With DFT-r2SCAN, we obtain for orthorhombic LiSrBi [Pnma, #62] a calculated density of 5.79 g/cm^3, a formation energy with respect to competing phases of -84 meV/atom and a cohesive energy E_c of 2.89 eV/atom.
Calculations on orthorhombic CsTlTa₂O₆ [Imma, #74] with DFT-HSE06 yield a computed VBM–CBM gap of 2.22 eV.
Calculations on tetragonal Na₄MgFe₂As₄ [I4̄2m, #121] with r2SCAN+rVV10 yield a ΔH_f of -0.41 eV/atom.
With r2SCAN+rVV10, we obtain for rhombohedral AgCuIBr [R3m, #160] a ΔH_f of -0.30 eV/atom.
Calculations on tetragonal HfTaGe [I4/mmm, #139] with DFT-PBE yield a magnetization M of 0.00 μB/atom.
Experimentally, CrF2 (distorted rutile, P21/c) has an ordered moment of 3.96 μB (for Cr). With DFT-PBE, we obtain for monoclinic chromous fluoride [C2/m, #12] a maximum local magnetic moment of 2.97 μB and a magnetic polarization J of 0.94 T.
Measurements on Ti2O3 (R-3c) find a formation enthalpy of -1520.9 kJ/mol (β, 298 K). Calculations on corundum-type dititanium trioxide [R3̄c, #167] with DFT-PBE yield a ΔH_f of -2.88 eV/atom.
With DFT-r2SCAN, we obtain for orthorhombic In₉Pb₂Bi₉ [Pmm2, #25] a calculated density of 7.09 g/cm^3, a formation energy with respect to competing phases of 29 meV/atom, a cohesive energy E_c of 2.44 eV/atom and a N(E_F) of 0.09 per eV per atom.
Calculations on Li3TaSe4 [P-43m] with r2SCAN+rVV10 yield a ΔH_f of -1.13 eV/atom.
Calculations on monoclinic La₂MnFeO₆ [P2₁/c, #14] with r2SCAN+U yield a cell volume per atom of 12.2 A^3/atom.
Calculations on cubic BaCu₆O₈ [Fm3̄m, #225] with DFT-r2SCAN yield a calculated density of 5.12 g/cm^3, a formation energy with respect to competing phases of 283 meV/atom, a cohesive energy E_c of 4.01 eV/atom and a N(E_F) of 0.49 per eV per atom.
Calculations on orthorhombic As₂SeS₂ [Pmn2₁, #31] with r2SCAN+rVV10 yield a magnetization M of 0.00 μB/atom.